Task: estimate the r2SCAN+U result for F4Na2V (Pbam).
Answer: total magnetic moment per atom 0.00 μ_B/atom